Formula	Symmetry	Case	Functional	Remark	Result
a-In–Ga–Zn–O with cation ratio In:Ga:Zn = 1:1:2	-	In atom (bonded to 5 O at 2.06 to 2.34 Å), defect-free, quenched sample 7	r2SCAN with semicore states	such values missed their lab check, which had only other elements; a learned potential made the glass; the sign means little, as η is near 1	C_Q (e²qQ/h) of ¹¹⁵In -215 MHz
one Cd atom on a free-standing trigonal-prismatic (1H) WSe2 monolayer missing two adjacent Se atoms from its upper face	-	-	rev-vdW-DF2 on r2SCAN+rVV10 geometries	the same calculation in r2SCAN+rVV10 missed its lab check	binding energy at the most stable site, relative to the free atom (positive = bound) -0.03 eV; energy at the penetration transition state, referenced to the free atom 4.03 eV; energy of the most strongly bound site measured from the adatom state on the pristine sheet 0.19 eV; energy at the through-sheet saddle point with respect to an adatom on the defect-free sheet 4.19 eV
Ga-Zn-O in the amorphous phase (Ga:Zn at. ratio 1:5)	-	Zn atom (bonded to 4 O; 3.29 Å from the defect) at an O vacancy with one H 2.3 Å away (charge -1; as H on metal; the missing O was bonded to 1 Ga and 3 Zn; the metals nearest to the vacant site are Zn at 1.3 Å, Ga at 1.5 Å, Zn at 2.0 Å, Zn at 2.4 Å and Zn at 3.5 Å)	r2SCAN	such values missed their lab check; a learned potential made the glass; metals trap two of the electrons, and in HSE06 such forms are almost never as stable as charge +1	nuclear quadrupole coupling constant C_Q of ⁶⁷Zn 13.3 MHz; electric field gradient asymmetry parameter 0.72
a-In–Ga–Zn–O with cation ratio In:Ga:Zn = 4:1:1	-	In atom (bonded to 5 O; 3.44 Å from the defect) at an O vacancy with one H 3.7 Å away (charge -1; as H on metal; the missing O was bonded to 4 In; the metals nearest to the vacant site are Ga at 1.7 Å, In at 1.7 Å, In at 1.8 Å, In at 3.2 Å and Zn at 3.6 Å)	r2SCAN	not checked against measurements; a learned potential made the glass; it may ionize in a larger cell; metals trap two of the electrons, and in HSE06 such forms are almost never as stable as charge +1; without the cell's charged background, about 0.2 eV higher per unit of positive charge; with the core hole its sign may differ	initial-state In 1s core-level binding energy shift relative to the In average in the defect-free film 0.13 eV; initial-state indium 1s core-electron binding energy minus that of the same atom without the defect 0.14 eV
amorphous Ga-Zn oxide (Ga:Zn = 5:1)	-	Ga atom (with a share of the trapped electrons; neighbours O at 1.81, 1.98 and 2.02 Å; nearest metal Ga at 2.32 Å; 2.51 Å from the defect) at an O vacancy holding one H (charge -1; as H on metal; the missing O was bonded to 3 Ga; nearest metals Ga at 1.8 Å, Ga at 1.8 Å, Ga at 2.5 Å, Ga at 3.4 Å and Ga at 3.7 Å)	r2SCAN ΔSCF	not checked against measurements; a learned potential made the glass; metals trap two of the electrons; without the cell's charged background, about 0.2 eV higher per unit of positive charge	Ga 2p chemical shift in binding energy, referenced to the average of all Ga sites in the defect-free film -0.63 eV
diamond-cubic Ge	-	Si on a lattice site next to an interstitial H atom, at the measured lattice, charge 0, spin 1/2, about C3v symmetry, nucleus: H with 1 Si at 1.59 Å and 1 Ge at 1.74 Å, part of the defect, 1.74 Å from the atom with the most spin	r2SCAN on HSE06 geometries	this charge is never the stable one; probably depends on the cell's size	isotropic component of the ¹H hyperfine tensor -49.7 MHz; ¹H dipolar hyperfine coupling T (A∥ = a_iso + 2T) 12.4 MHz; site spin magnetisation (Voronoi-cell integration) 0.078 electrons
Al1 Ir1	Pm-3m	vacancy-assisted Os migration, starting from Os on Al's site and a vacancy of Al, whose lowest pair has Os moved to Ir's site	r2SCAN	-	Bader charge of Os in the lowest-energy configuration -1.75 e; local magnetic moment on Os in the most stable configuration 0 μB; relaxation volume in the lowest-energy state -3.6 Å3; shortest Os–Al interatomic distance in the most stable configuration 2.54 Å; shortest Os–Ir interatomic distance in the most stable configuration 2.56 Å
the reaction Al(EtCp)(CH3)* → Al(EtCp)* + CH3* on Al/Ru-terminated RuAl(110)	-	-	harmonic transition-state theory on r2SCAN+rVV10//rev-vdW-DF2	the same calculation in rev-vdW-DF2 missed its lab check on barriers; an adsorbate's ring lies on the surface, and has nearly left its metal; the slab's lower magnetic state isn't used	log10 of the forward rate constant in s⁻¹ at 200 °C 6.1; log10 of the forward rate constant in s⁻¹ at 300 °C 7.1; log10 of the forward rate constant in s⁻¹ at 400 °C 7.8
antipolar orthorhombic (Pbca) ZrO2 with Y on 3.12% of the cation sites and H on 1.56% of the anion sites	-	stress-free, one quasi-random Zr31YO63H cell	r2SCAN+rVV10	not checked against measurements	energy relative to the polar orthorhombic Pca2_1 phase -11.7 meV per formula unit
a-In–Ga–Zn–O with cation ratio In:Ga:Zn = 2:3:1	-	O atom (bonded to 1 In and 2 Ga; 2.98 Å from the defect) at interstitial H (charge -1; as H on metal; nearest metals Ga at 1.7 Å, In at 1.9 Å, Ga at 2.8 Å, Ga at 3.0 Å and Ga at 3.0 Å)	r2SCAN	such values missed their lab check; a learned potential made the glass; usually not the lowest form at this charge; the sign means little, as η is near 1	electric quadrupole coupling constant C_Q of the O-17 nucleus -3.41 MHz; electric field gradient asymmetry parameter 0.96
4H-SiC	-	P incorporated on the Si sublattice next to vanadium incorporated on the Si sublattice, 4H polytype, charge +1, spin 1/2, on the quasi-cubic site of Si and the quasi-cubic site of Si, about C1 symmetry, nucleus: Si with 4 C at 1.87 to 1.89 Å, 3.15 Å from the atom with the most spin	HSE06	-	site spin magnetisation (Voronoi-cell integration) 0.009 electrons; s-orbital spin population in the atom's PAW sphere 0.003 electrons; PAW-sphere p spin population of the atom 0.005 electrons
interstitial hydrogen near the Si3N4/Si(111) heterointerface	-	0.1 Å into the amorphous Si3N4 from interface 2, bonded to 1 N at charge +1, bonded to 1 Si at charge -1	HSE06	one site in one model; this method missed its lab check	(0/-1) charge transition level above the VBM of amorphous Si3N4 1.98 eV; EC − Et (0/-1, a-Si3N4) 2.46 eV
V_Ga near the interface of HfO2 with the (0001) face of GaN	-	4.2 Å into the GaN from interface 2, the N face, (000-1), of GaN against HfO2, at a site bonded to 4 N, Fermi level at the VBM of GaN, against α-Ga	r2SCAN	one site in one model; not checked against measurements	ΔEf, charge state 0 7.41 eV; ΔEf, charge state -1 8.30 eV; ΔEf, charge state -2 9.43 eV; ΔEf, charge state -3 10.97 eV
c-BAs	-	Ca incorporated on the B sublattice	r2SCAN with HSE06 band edges	this method missed its lab check	(0/-) CTL above the VBM 0.82 eV; (0/-) CTL below the CBM 1.01 eV
In-Ga-O in the amorphous phase (In:Ga at. ratio 1:1)	-	In atom (bonded to 5 O; 3.86 Å from the defect) at interstitial H (charge -1; as a hydroxyl; nearest metals In at 2.4 Å, Ga at 2.6 Å, In at 2.8 Å, Ga at 3.1 Å and Ga at 3.3 Å)	LAK on r2SCAN geometries	such values missed their lab check, which had only other elements; a learned potential made the glass; metals trap two of the electrons, and in HSE06 such forms are almost never as stable as charge +1	C_Q (e²qQ/h) of ¹¹⁵In -164 MHz
amorphous In-Ga oxide (In:Ga = 1:2)	-	Ga atom (neighbours O at 1.84, 1.86 and 1.88 Å; H at 1.59 Å; nearest metal Ga at 2.97 Å; 1.59 Å from the defect) at an O vacancy holding one H (charge +1; as H on metal; the missing O was bonded to 3 Ga; nearest metals Ga at 1.9 Å, Ga at 1.9 Å, Ga at 2.6 Å, In at 3.2 Å and Ga at 3.3 Å)	LAK on r2SCAN geometries	such values missed their lab check; a learned potential made the glass	⁷¹Ga C_Q -17.5 MHz; electric field gradient asymmetry parameter 0.78
Co_Al at the NiAl(110)/α-quartz SiO2(0001) coincidence interface with O-terminated SiO2	-	one solute atom per 1.74 nm², matched at 15:8 surface cells, rotated by 30°, SiO2 strained by 2.9% and 0.8%	r2SCAN	not checked against measurements; an idealized interface, with no sites tried inside the SiO2; the partner has distorted; the conductor would break within itself first; the fracture surfaces are metastable; the bare oxygen-rich face may have a lower form	E_seg,FS (substitutional site in bulk NiAl, solute on the NiAl fracture surface, negative if favourable) -0.60 eV
hexagonal La2O3	P-3m1	Cu on La's site, charge +2, spin 1, about C1 symmetry	r2SCAN on HSE06 geometries	a lower, rearranged state exists	net spin magnetization summed over all Cu sites 0.00 electrons; net spin magnetization summed over all La sites -0.02 electrons; net spin magnetization summed over all O sites 2.02 electrons
NiSi(010) (clean surface, Pnma indexing, b = shortest axis)	-	C atom (bonded to 3 H and C; one of 2 alike) of intact adsorbed iPrOH, coverage 0.89 per nm²	PBEsol ΔSCF on r2SCAN+rVV10 geometries	not checked against measurements; the thin slab distorts; the surface is metastable, as it has a lower form; the hole is probably overscreened in this small cell	core-level C 1s binding-energy shift (relative to C bonded to 3 H and C in gaseous iPrOH, a mean over 2 such atoms, after adding the adsorbate-free surface's work function) -0.52 eV
α-Al2O3	R-3c	Ca on Al's site next to interstitial Cu, charge -1, spin 1/2, about C3 symmetry, nucleus: Cu with 6 O at 2.10 to 2.24 Å and 1 Al at 2.14 Å, part of the defect, 2.14 Å from the atom with the most spin	HSE06	transition-metal guests' couplings missed their lab check; this charge is never the stable one; much of the isotropic part may be the PAW potential's error; the orbital term is left out, and may be large	⁶³Cu isotropic hyperfine constant 1973 MHz
M-phase (P21/c) ZrO2 (101) film with 8 layers of metal ions and vacuum on both sides	-	with 2 H2O taken up on each face per 42 Å² cell	r2SCAN+rVV10	not checked against measurements	⟨M–O⟩ bond length of 3-coordinated surface O atoms 2.11 Å; mean net Bader charge of surface O coordinated to 3 metal atoms -1.31 e; mean metal–ligand bond length of surface OH species attached to 1 metal centre 2.02 Å; average q_Bader of surface OH bound to 1 cation -0.67 e; average bond length of surface OH bridging 2 metal atoms 2.16 Å; average net charge from Bader analysis of surface OH attached to 2 metal centers -0.69 e
the gas-phase protolysis Si(CH3)3(NH2) + NH3 → Si(CH3)2(NH2)2 + CH4	-	-	ωB97M-V//ωB97X-D3(BJ)	this method missed its lab check on activation energies	activation enthalpy ΔH‡ at 298 K for the singlet pathway from isolated reactants 190.6 kJ mol⁻¹
MFM capacitor at V = 0 (film: Pca21 Hf0.5Zr0.5O2 (001), both electrodes: TiN (111) with Ti termination)	-	8 cation planes thick, ordered alloy, rock-salt TiN strained to fit the film, abrupt single-domain model, polarization counted from cubic fluorite, with 1/2 O added and 1/2 H added for each outermost cation at its top interface, polarized toward the top interface	r2SCAN+rVV10	not checked against measurements; the reference film became distorted at an interface	top-interface n-type SBH change from its stoichiometric value 0.62 eV
gaseous Hf(OMe)4(py)	-	name: tetramethoxo(pyridine)hafnium	binary-encounter-Bethe (BEB) theory on G0W0 levels//ωB97X-D3(BJ)	not checked against measurements	maximum total ionisation cross section by electron impact 38.5 Å²; electron energy at the peak of the ionisation cross section 78 eV
aqueous cleavage of the Ge-F bond of Ge(OH)3-F by F⁻	-	3 further explicit waters, etchant at 1 mol/L, associative path	ωB97M-V/SMD//B3LYP-D4	this method missed its lab check	ΔE_elec of the reactant complex vs. separated reactants -65.6 kJ mol⁻¹; ΔE‡_el (separated reactants → TS1, Ge-F bond formation) -57.5 kJ mol⁻¹; electronic energy change on forming the intermediate adduct from the isolated reactants -101.3 kJ mol⁻¹; relative electronic energy of TS2 (Ge-F scission, separated reactants as zero) -59.4 kJ mol⁻¹; relative electronic energy of the product complex (separated reactants set to zero) -65.3 kJ mol⁻¹
monoclinic HfO2	-	interstitial H atom next to interstitial O, net spin 1 μB at charge 0 and 0 μB at charge -1	r2SCAN	one charge is never the lowest (negative U)	mass-weighted displacement ΔQ between charge states 0 and -1 3.42 amu^½ Å; max. atomic displacement, 0/-1 0.19 Å
ZrB2	P6/mmm	In on B's site	PBEsol on r2SCAN geometries	not checked against measurements; may not be converged with the cell's size	dissolution energy of In with elemental bulk In and B as reference states 6.60 eV
NiAl	Pm-3m	randomly placed Cl atoms on Ni sites, 6.1 per 100 lattice sites, or 12% of the Ni sites	PBEsol	many defects may have changed form on relaxing	ρ_calc 5.50 g/cm³; relative volume difference from the pristine crystal with the same number of sites (uncertain by 0.5 percentage points or more) 7.1 %
Be-doped rock-salt MgO (4 Be replacing Mg in 16 formula units)	-	one quasi-random cell, (001) film clamped to the lattice of NbN, space group P1, pseudocubic axes a ≤ b, single domain at 0 K and fixed strain	PBEsol	not checked against measurements; the rock-salt cell is far from its ideal form; the film keeps a shear from its dopants' order; r2SCAN+rVV10 missed a lab check of how strain shifts anatase's soft mode; r2SCAN+rVV10 misses the rise in permittivity seen in real (Be,Mg)O films	induced polarization along the film normal at E = 1 MV/cm (softer bias polarity) 0.66 μC/cm²; stored energy density at an out-of-plane field of 1 MV/cm in the softer direction 0.33 J/cm³
a-In–Ga–Zn–O with cation ratio In:Ga:Zn = 1:3:6	-	Ga atom (bonded to 4 O; 2.53 Å from the defect) at interstitial H (charge -1; as H on metal; nearest metals Zn at 1.6 Å, Zn at 1.8 Å, Ga at 2.5 Å, Zn at 3.1 Å and Zn at 3.3 Å)	r2SCAN	not checked against measurements; a learned potential made the glass; usually not the lowest form at this charge; without the cell's charged background, about 0.2 eV higher per unit of positive charge; with the core hole its sign may differ	initial-state Ga 1s core-level binding energy shift relative to the Ga average in the defect-free film -0.14 eV; initial-state gallium 1s core-electron binding energy minus that of the same atom without the defect 0.46 eV
amorphous HfO2 on amorphous In2O3	-	O atom (bonded to 1 H at 0.96 Å and 2 In at 2.17 to 2.27 Å; bonded to the added H; 2.7 Å into the amorphous In2O3 from the interface) at an In vacancy with added 3 H (charge +6; 3.0 Å into the amorphous In2O3 from the interface) in a stack	PBEsol ΔSCF on HSE06 geometries	atoms' shifts narrowly missed their lab check; one small model of the interface; includes a wider rearrangement of the stack; an unsure alignment	ΔEB(O 1s) relative to the same atom in the defect-free system 2.33 eV; initial-state contribution to the O 1s core-level shift relative to the same atom without the defect 1.20 eV; core-hole screening contribution to the O 1s shift with respect to the same atom in the absence of the defect 1.13 eV
the gas-phase addition RuO4 + H2S → RuO3(OH)(SH)	-	-	PBE0-D3(BJ)//ωB97X-D3(BJ)	not checked against measurements; a species has a lower, rearranged form; a ground state's spin is unsure	298 K reaction enthalpy 47.7 kJ mol⁻¹